Calculated properties

| formula | theory | remark | zero-point correction to the energy relative to the free gas (at the transition state for passing through) [eV] |
|---|---|---|---|
| one Ar atom on free-standing graphene with a 21.8° tilt boundary of pentagons and heptagons | r2SCAN+rVV10 | bonds of the sheet break open | 0.055 |